DFT results

| formula | symmetry | case | functional | density of states within about 0.2 eV of the Fermi level [states/eV per atom] |
|---|---|---|---|---|
| HfAuGa | P-6m2 | +4.5% biaxial strain in the (0001) plane | revPBE | 0.465 |